Calculated properties

Crystal; Space group; Theory; Result; experiment
NiLi₆N₃; Cm; r²SCAN; formation energy per atom -0.31 eV/atom; -
WCl4; C2/m; r2SCAN+rVV10; net magnetic moment μ 0.00 μB per atom; -
Cr₂Na₃H₉; R3; r²SCAN; formation energy per atom -0.13 eV/atom; -
MnNbH₃; Cmcm; r²SCAN; formation energy per atom -0.08 eV/atom; -
MnBa₃O₄; P2₁; r2SCAN+rVV10; "shear modulus G 20 GPa; Young's modulus (Y) 53 GPa"; -
gadolinium diboride (GdB₂); Fd3̄m; r²SCAN; volume per atom 12.0 Å^3/atom; -
In₃MnP₃Se; R3m; r²SCAN; "ρ_calc 4.62 g/cm^3; ΔE vs. competing phases 24 meV/atom; atomization energy per atom 3.38 eV/atom"; -
TiMnLiBr₆; P312; r2SCANh; "electronic band gap (r2SCANh hybrid meta-GGA) 1.86 eV; minimum direct gap minus fundamental gap from r2SCANh 0.00 eV"; -
MnCrO4; I41/a; r2SCAN+U; "highest magnetic moment on any atom 2.66 μB; volume magnetization μ_0M 1.04 T; energy of the lowest non-ferromagnetic order relative to the ferromagnetic state 16 meV per magnetic atom"; Mn0.5Cr0.5O2 (alloy, orthorhombically distorted rutile, CaCl2 type, Pnnm): saturation moment per atom 0.107 μB
Lu₆AgC₂Bi; R3̄m; r²SCAN; volume per atom 21.4 Å^3/atom; -
EuNi2Sb2; I4/mmm; r²SCAN; "ρ_calc 8.30 g/cm^3; ΔE vs. competing phases 24 meV/atom; atomization energy per atom 3.91 eV/atom; electronic DOS g(E_F) 0.56 per eV per atom"; -
SnHfFe₂; Fm3̄m; GGA-PBE; formation energy per atom -0.23 eV/atom; -
Ag₂Lu₂CaS₅; C2/m; a learned potential, harmonic, on a structure that the potential relaxed and DFT didn't; "MLIP-predicted lowest ω_opt(Γ) (< 0 if imaginary) 33 cm⁻¹; MLIP highest zone-center phonon frequency without the non-analytical correction 343 cm⁻¹; lowest cell-doubling zone-boundary phonon frequency (MLIP, imaginary modes shown as negative) 24 cm⁻¹; wavenumber of the largest imaginary mode from a machine-learned force field (written as negative, 0 if absent) 0 cm⁻¹; highest phonon frequency from a machine-learned interatomic potential 365 cm⁻¹; average phonon frequency from a machine-learning interatomic potential 166 cm⁻¹"; -
CoZr₆Sb₂; P6̄2m; r²SCAN; formation energy per atom -0.61 eV/atom; -
LuGdO₃; R3̄; r²SCAN; formation energy per atom -3.74 eV/atom; -
Cu₃CsS₂; P3̄m1; GGA-PBE; volume per atom 28.6 Å^3/atom; -